r²SCAN with HSE06 band edges gives a vacant oxygen site in Li8Nb2O9 in P-1 (site 2i at 0.42 0.36 0.06, in the growth that favours it most) (remark: further charges may be stable) a formation energy for EF in the middle of the band gap of -1.31 eV. r²SCAN predicts that AuHf6Sb2 in P-62m has an electric field gradient Vzz at Au of 5.67 ×10²¹ V/m², a η of the EFG at Au of 0.00, an abs(CQ) for Au of 75.0 MHz and a highest-frequency Au NQR line of 37.5 MHz. r²SCAN gives Ba2IrCuGa6 in R-3m an electric field gradient Vzz at Ir of 8.62 ×10²¹ V/m² and a η of the EFG at Ir of 0.01. r²SCAN gives La2PtSn2 in C2/m an electric field gradient Vzz at Pt of 13.8 ×10²¹ V/m² and a η of the EFG at Pt of 0.47.